Crystal, Space group, System, Functional, Density of states within about 0.4 eV of the Fermi level [states/eV per atom]
intermetallic MgTiZn2, No. 123, -, optB88-vdW, 0.588
Mg2Pt5Sb, Pbam, "neutral He interstitial, 32-atom cell", r2SCAN+SOC, 0.339